DFT results

| Crystal | Space group | Method | Result |
|---|---|---|---|
| TcBO4 | I41/amd | HSE06 | calculated bandgap 0.95 eV |
| Pd2SeS | P2/m | r2SCAN+rVV10 | density ρ 7.27 g/cm³; ΔE vs. competing phases 4 meV per atom; cohesive energy (E_coh) 4.09 eV per atom |
| CrFe3O6 | Cm | r2SCAN+U | bulk modulus B 166 GPa |
| Al2AgMn | P4/mmm | r²SCAN | cell volume per atom 15.0 Å³ per atom |